DFT results

SevenNet-0 (machine-learned potential) run on Co3Pt13 (space group Amm2, orthorhombic), neutral missing Co atom (VCo) (next to 2 Co and 10 Pt), 32-atom host supercell, Co-rich regime finished: E_f = 0.97 eV
DFT-r2SCAN run on Ta3MoAsP3 (space group Amm2, orthorhombic), neutral missing Ta atom (VTa) (next to 2 As and 4 P), 24-atom cell, chemical potentials of the pure elements finished: E_f = 3.64 eV